Computed values

The etch step (*NH)(*O)2SiF + HF(g) + NH3(g) → (*NH)(*O)SiF2 + *OH + NH3(g) (HF breaking the Si-O back bond, with NH3 as the proton's relay; NH in place of one of the site's O neighbours) on α-cristobalite SiO<sub>2</sub>(101) slab terminated by 4.9 single Si–OH groups per nm² of surface (1.63 nm² cell) was studied in HSE06-D3(BJ)//r²SCAN+rVV10 with a CCSD(T) cluster correction (remark: r2SCAN+rVV10 missed its lab check on barriers; a barrierless path may exist; a lower adsorbed state, with the proton already passed, may exist; the saddle may be that of another motion), where its activation energy from the adsorbed state equals 1.04 eV. Within rev-vdW-DF2//r²SCAN+rVV10, the etch step Cl(g) → Cl (on its neighbour Si), with the surface's Ge-Si (the named bond) parted (the first reaction of Cl• near the Ge-Si dimer bond of (*Si)2(*SiCl)GeCl; Ge in place of the reacting Si atom) on (2×1) Si(100) with Cl on every dimer atom, one each (1.18 nm² cell) (remark: r2SCAN+rVV10 missed its lab check on barriers; another bond may react more easily; its electronic state is in doubt; semilocal DFT tends to lower or remove radicals' barriers; the etchant has already bound at the start; the path was followed in a higher electronic state; the saddle may be that of another motion) is found to have an E<sub>a</sub> (relative to an intermediate) of 0.21 eV.